Crystal	Symmetry	Method	Remark	Result
Hg2Cd2ZnTe5	I-4m2	r²SCAN+rVV10	-	elongation of the equilibrium shape 1; flatness of the equilibrium shape 1.436; share of the equilibrium shape on its main form of face 38 %; mean surface energy of the equilibrium shape 0.30 J/m²; formation energy of a 5 nm particle -0.282 eV per atom; sphericity of the equilibrium shape 0.89
BaIn2Sb4	Pnma	r²SCAN+rVV10	-	elongation of the equilibrium shape 1.16; flatness of the equilibrium shape 1.14; share of the equilibrium shape on its main form of face 26 %; mean surface energy of the equilibrium shape 0.56 J/m²; formation energy of a 5 nm particle -0.353 eV per atom; sphericity of the equilibrium shape 0.93
SrCuF4	I4/mcm	DFT-r2SCAN	-	elongation of the equilibrium shape 1; flatness of the equilibrium shape 1.11; share of the equilibrium shape on its main form of face 30 %; mean surface energy of the equilibrium shape 0.61 J/m²; formation energy of a 5 nm particle -2.986 eV per atom; sphericity of the equilibrium shape 0.93
Pd7Se2	P2_1/c	DFT-r2SCAN	-	elongation of the equilibrium shape 1.01; flatness of the equilibrium shape 1.051; share of the equilibrium shape on its main form of face 19 %; mean surface energy of the equilibrium shape 0.98 J/m²; formation energy of a 5 nm particle -0.053 eV per atom; sphericity of the equilibrium shape 0.95
SrAg	Pnma	r²SCAN+rVV10	-	elongation of the equilibrium shape 1.04; flatness of the equilibrium shape 1.083; share of the equilibrium shape on its main form of face 29 %; mean surface energy of the equilibrium shape 0.67 J/m²; formation energy of a 5 nm particle -0.098 eV per atom; sphericity of the equilibrium shape 0.93
Zr4Co4Si7	I4/mmm	DFT-r2SCAN	-	elongation of the equilibrium shape 1; flatness of the equilibrium shape 1.068; share of the equilibrium shape on its main form of face 20 %; mean surface energy of the equilibrium shape 2.23 J/m²; formation energy of a 5 nm particle -0.529 eV per atom; sphericity of the equilibrium shape 0.97
WMoSi4	P4/mmm	DFT-r2SCAN	-	elongation of the equilibrium shape 1.11; flatness of the equilibrium shape 1; share of the equilibrium shape on its main form of face 32 %; mean surface energy of the equilibrium shape 2.44 J/m²; formation energy of a 5 nm particle -0.140 eV per atom; sphericity of the equilibrium shape 0.97
Fe3GaSi2	P6/mmm	DFT-r2SCAN	-	elongation of the equilibrium shape 1.15; flatness of the equilibrium shape 1; share of the equilibrium shape on its main form of face 40 %; mean surface energy of the equilibrium shape 1.96 J/m²; formation energy of a 5 nm particle -0.001 eV per atom; sphericity of the equilibrium shape 0.95
Ga4AsSe3	I4/mmm	r²SCAN+rVV10	with most of the surface rearranged	elongation of the equilibrium shape 1.01; flatness of the equilibrium shape 1; share of the equilibrium shape on its main form of face 41 %; mean surface energy of the equilibrium shape 0.51 J/m²; formation energy of a 5 nm particle -0.284 eV per atom; sphericity of the equilibrium shape 0.95
MoSi2-type Ti2Zn	-	r²SCAN+rVV10	-	elongation of the equilibrium shape 1; flatness of the equilibrium shape 1.07; share of the equilibrium shape on its main form of face 29 %; mean surface energy of the equilibrium shape 2.269 J/m²; formation energy of a 5 nm particle 0.099 eV per atom; sphericity of the equilibrium shape 0.97
Cu2GeSe4	I-42m	DFT-r2SCAN	-	elongation of the equilibrium shape 1.33; flatness of the equilibrium shape 1; share of the equilibrium shape on its main form of face 59 %; mean surface energy of the equilibrium shape 0.34 J/m²; formation energy of a 5 nm particle -0.152 eV per atom; sphericity of the equilibrium shape 0.90
Sc5As2S	Pnma	r²SCAN+rVV10	-	elongation of the equilibrium shape 1.05; flatness of the equilibrium shape 1.09; share of the equilibrium shape on its main form of face 37 %; mean surface energy of the equilibrium shape 1.343 J/m²; formation energy of a 5 nm particle -1.182 eV per atom; sphericity of the equilibrium shape 0.94
Zr2CoNi	Amm2	DFT-r2SCAN	-	elongation of the equilibrium shape 1.08; flatness of the equilibrium shape 1.05; mean surface energy of the equilibrium shape 1.862 J/m²; formation energy of a 5 nm particle -0.091 eV per atom
NdGa6	P4/nbm	r²SCAN+rVV10	-	elongation of the equilibrium shape 1.25; flatness of the equilibrium shape 1; share of the equilibrium shape on its main form of face 48 %; mean surface energy of the equilibrium shape 1.02 J/m²; formation energy of a 5 nm particle -0.242 eV per atom; sphericity of the equilibrium shape 0.95
MnGa4	Im-3m	DFT-r2SCAN	with most of the surface rearranged	elongation of the equilibrium shape 1; flatness of the equilibrium shape 1; mean surface energy of the equilibrium shape 1.157 J/m²; formation energy of a 5 nm particle 0.017 eV per atom
Ba2AgInO4	P4/mmm	DFT-r2SCAN	-	elongation of the equilibrium shape 1.17; flatness of the equilibrium shape 1; share of the equilibrium shape on its main form of face 24 %; mean surface energy of the equilibrium shape 0.85 J/m²; formation energy of a 5 nm particle -1.933 eV per atom; sphericity of the equilibrium shape 0.958
Hf4N5	I4/m	r²SCAN+rVV10	-	elongation of the equilibrium shape 1; flatness of the equilibrium shape 1; share of the equilibrium shape on its main form of face 57.7 %; mean surface energy of the equilibrium shape 1.72 J/m²; formation energy of a 5 nm particle -1.736 eV per atom; sphericity of the equilibrium shape 0.85
Ta5Nb5Mo2	C2/m	DFT-r2SCAN	-	elongation of the equilibrium shape 1.01; flatness of the equilibrium shape 1; mean surface energy of the equilibrium shape 2.56 J/m²; formation energy of a 5 nm particle 0.304 eV per atom; sphericity of the equilibrium shape 0.95
LaPt4B	P6/mmm	DFT-r2SCAN	-	elongation of the equilibrium shape 1; flatness of the equilibrium shape 1.06; share of the equilibrium shape on its main form of face 44 %; mean surface energy of the equilibrium shape 1.508 J/m²; formation energy of a 5 nm particle -0.689 eV per atom; sphericity of the equilibrium shape 0.96
Sc4TaN5	Immm	DFT-r2SCAN	-	elongation of the equilibrium shape 1.01; flatness of the equilibrium shape 1.01; mean surface energy of the equilibrium shape 1.447 J/m²; formation energy of a 5 nm particle -1.879 eV per atom; sphericity of the equilibrium shape 0.81
ScV2O4	I4_1/amd	DFT-r2SCAN	with most of the surface rearranged	elongation of the equilibrium shape 1.18; flatness of the equilibrium shape 1; share of the equilibrium shape on its main form of face 50 %; mean surface energy of the equilibrium shape 1.483 J/m²; formation energy of a 5 nm particle -2.812 eV per atom; sphericity of the equilibrium shape 0.91
Sc5Te6	C2/m	r²SCAN+rVV10	-	elongation of the equilibrium shape 1.01; flatness of the equilibrium shape 1.01; share of the equilibrium shape on its main form of face 61 %; mean surface energy of the equilibrium shape 0.527 J/m²; formation energy of a 5 nm particle -1.286 eV per atom; sphericity of the equilibrium shape 0.83
Ga2SbP	I-42d	r²SCAN+rVV10	-	elongation of the equilibrium shape 1.04; flatness of the equilibrium shape 1; share of the equilibrium shape on its main form of face 54 %; mean surface energy of the equilibrium shape 0.84 J/m²; formation energy of a 5 nm particle -0.166 eV per atom; sphericity of the equilibrium shape 0.94
CdZnSn2As4	I-4	r²SCAN+rVV10	-	elongation of the equilibrium shape 1.05; flatness of the equilibrium shape 1; share of the equilibrium shape on its main form of face 27 %; mean surface energy of the equilibrium shape 0.76 J/m²; formation energy of a 5 nm particle -0.052 eV per atom; sphericity of the equilibrium shape 0.97